{"formula": "S substituting for O near the interface of amorphous HfO2 on single-layer WS2", "case": "at a depth of 6.0 Å in amorphous HfO2 from interface 1, 3-fold coordinated by Hf", "xc": "HISS", "remark": "one site in one model; shallow levels aren't counted", "stable charge with the Fermi level at the VBM of monolayer WS2 [e]": 2, "stable charge with the Fermi level at the CBM of monolayer WS2 [e]": 0.00}